With PBE+D3(BJ), we obtain for rhombohedral MoS2 (-0.5% (0001) biaxial strain) a static dielectric constant κ of 13.1. As measured, unstrained MoS2 (2H, P63/mmc) has a static permittivity of 6.28 (along c, infrared reflectivity).
Calculations on cubic SrF2 in Fm-3m (-0.5% biaxial strain in the (110) plane) with DFT (PBEsol) yield a static dielectric constant κ of 7.2. In the lab, unstrained SrF2 (Fm-3m) shows a static permittivity of 6.5 (300 K, 500 Hz to 100 GHz).
Calculations on trigonal CaZn2P2 in P-3m1, #164 (uniaxial strain ∥ [0001]: -1%) with DFT (PBEsol) (remark: doubtful) yield a static dielectric constant κ of 18.8.
With DFT (PBEsol), we obtain for InAl2N3 in P63mc (remark: doubtful) a static dielectric constant κ of 10.2.
With DFT (PBEsol), we obtain for tetragonal BaO2 in I4/mmm, #139 (-0.8% (100) biaxial strain) a static dielectric constant κ of 15.4. In experiments on unstrained BaO2 (C11, I4/mmm), the static permittivity is 10.7 (at 2 MHz).
Calculations on CdCl2 in R-3m (+2% uniaxial strain along [11-20], other dimensions held) with PBE+D3(BJ) yield a static dielectric constant κ of 7.1.
Calculations on rhombohedral Ba2PCl in R-3m, #166 with DFT (PBEsol) (remark: doubtful) yield a static dielectric constant κ of 16.9.
Calculations on rhombohedral KBe2BO3F2 in R32, #155 (external pressure of 15 GPa) with DFT (PBEsol) yield a static dielectric constant κ of 5.2.
With DFT (PBEsol), we obtain for monoclinic CdZn3S3Se in Pm, #6 (+1.5% (001) biaxial strain) a static dielectric constant κ of 9.7.
Calculations on monoclinic PbZn3SeSTe2 in Cm, #8 with DFT (PBE) (remark: doubtful) yield a static dielectric constant κ of 14.6.
Calculations on LiHS in Pmc21 (-3% uniaxial strain along [010], other dimensions held) with DFT (PBEsol) yield a static dielectric constant κ of 5.8.
Calculations on orthorhombic Li2TaNbO6 in Pmm2, #25 with DFT (PBEsol) yield a static dielectric constant κ of 36.5.
With DFT (PBE), we obtain for tetragonal MgZnO2 in P4/mmm, #123 (+1% (001) biaxial strain) a static dielectric constant κ of 19.4.
With DFT (PBE), we obtain for orthorhombic Mg3ZnO4 in Imm2, #44 (uniaxial strain ∥ [100]: -1%) a static dielectric constant κ of 10.1.
Calculations on ZnAl2HfO6 in P-3m1 with PBE+D3(BJ) (remark: doubtful) yield a static dielectric constant κ of 12.7.
With DFT (r2SCAN), we obtain for rosiaite (PbSb2O6) (+2.4% (10-10) biaxial strain) a static dielectric constant κ of 20.8.